r2SCAN+U gives Rb$_2$LiFeMo$_3$O$_{12}$ (Pnma, No. 62) a Mo–O nearest-neighbor distance of 1.72 Å, a Li–O nearest-neighbor distance of 1.90 Å, a Fe–O nearest-neighbor distance of 1.96 Å and a Rb–O nearest-neighbor distance of 2.82 Å.

r2SCAN+rVV10 gives C$_{26}$H$_{26}$F$_6$N$_8$O$_6$Si (P$\bar{1}$, No. 2) an n-type DOS effective mass of 5.8 m_0, an effective conduction band density of states (300 K) of 3.5e+20 per cm³, an energy of the next conduction band above the lowest one of 0.04 eV, a hole effective mass of 5.5 m_0, a density-of-states mass m$_d$* for holes of 4.8 m_0 and a N$_v$ at 300 K of 2.7e+20 per cm³.

r2SCAN+rVV10 predicts that InSeF (C2/m, No. 12) has a calculated E$_g$ (direct) of 1.72 eV.

r2SCAN+rVV10 predicts that K$_2$GeSe$_3$ (P$\bar{1}$, No. 2) has a mean Bader basin volume V$_{Bader}$ of K of 22.4 Å³, a mean Bader basin volume V$_{Bader}$ of Ge of 16.0 Å³ and a mean Bader basin volume V$_{Bader}$ of Se of 41.2 Å³.

r²SCAN predicts that Ca$_7$NbSi$_2$N$_9$ (P2$_1$/m, No. 11) has a C$_{44}$ of 55.5 GPa, a C$_{55}$ of 76.6 GPa, a C$_{66}$ of 68.4 GPa, a C$_{15}$ of -15.5 GPa, a C$_{25}$ of 8.2 GPa and a C$_{35}$ of -34.0 GPa.

r2SCAN+rVV10 shifted to the HSE06 gap gives NaSr$_2$LaS$_4$ (P2/m, No. 10) a refractive index n (λ → ∞) of 2.17, a high-frequency dielectric constant ε$_∞$ of 4.69, an index of refraction at 589 nm of 2.27, a long-wavelength birefringence of 0.069, a Δn(589 nm) of 0.083 and a photon energy at which the direct absorption coefficient reaches 1 μm⁻¹ of 3.42 eV.

r2SCAN+rVV10 shifted to the HSE06 gap gives C$_{10}$H$_{16}$BrN$_3$ (Cc, No. 9) a refractive index at 589 nm for light polarized at 30° to a of 1.66, a real part of the refractive index for E ∥ b at 589 nm of 1.67 and a refractive index at 49° from [001] at a wavelength of 589 nm of 1.80.

r²SCAN predicts that Mn3GeC (Pm-3m) has an optical absorption per unit volume of a small spherical particle in water between 400 and 700 nm of 15 μm²/μm³ and an optical absorption per unit volume of a small spherical particle in water between 700 and 1350 nm of 4.9 μm²/μm³.

r²SCAN predicts that LaScGa (P4/nmm, No. 129) has a lanthanum site moment of 0.22 μ_B, a scandium site moment of 0.30 μ_B and a gallium site moment of -0.09 μ_B.

r²SCAN predicts that Sc$_5$Si$_2$Te$_2$ (Cmce, No. 64) has a plasma energy ħω_p of 1.96 eV, an RMS Fermi velocity of 2.31 ×10⁵ m/s, a ρλ of 31.8 ×10⁻¹⁶ Ω m², a ħω_p,min of 1.69 eV, a maximum plasma frequency of 2.17 eV and a ρλ product along the best axis of 27.0 ×10⁻¹⁶ Ω m².

r²SCAN gives La$_5$Zn$_2$Sb (I4/mcm, No. 140) a La–Zn nearest-neighbor distance of 3.14 Å and a La–Sb nearest-neighbor distance of 3.28 Å.

r2SCAN shifted to the HSE06 gap predicts that BaLaNpO$_6$ (P$\bar{3}$1c, No. 163) has a photon energy at which the direct absorption coefficient reaches 1 μm⁻¹ of 3.35 eV, a calculated E$_{onset}$ − E$_g$ of 0.19 eV, a photon energy at which the direct absorption coefficient reaches 10 μm⁻¹ of 4.28 eV, a linear absorption coefficient (direct transitions, 589 nm) of 0.00 per μm and a limiting efficiency of a 0.5-micrometre-thick solar cell based on the direct absorption spectrum of 1.9 %.